DFT results

Within r²SCAN+rVV10, the reaction Zn-O + NH3 → Zn-NH2 + H-O of one molecule with one Zn-O bond in amorphous ZnSnO3 (at one 1.96 Å bond picked for a low product, with the attacked Zn bonded to 4 O, and the leaving O to 3 Zn and 1 Sn at angles of 98°, 109° and 148° to the bond, in the product) (remark: a learned potential made the glass; other bonds change too; the attacked bond doesn't fully break) is found to have a Bader charge of the attacked Zn of 1.28 e, a Bader charge of the leaving O of -1.28 e, a Bader charge of the molecule's N of -1.38 e and a Bader charge of the transferred H of 0.62 e.